HSE gives S_Si–Te_Si in Si (charge +1, spin 1/2, about Cs symmetry, nucleus: Te with 3 Si at 2.56 to 2.57 Å, part of the defect, 4.04 Å from the atom with the most spin) (remark: probably depends on the cell's size; sensitive to the k-mesh; the isotropic part lacks core polarization; in a test radical the isotropic part was over 25% off the all-electron value) a smallest-magnitude principal value of the ¹²⁵Te hyperfine tensor of -720 MHz, an intermediate-magnitude principal value of the ¹²⁵Te hyperfine tensor of -722 MHz and a ¹²⁵Te hyperfine coupling, principal component largest in absolute value of -741 MHz.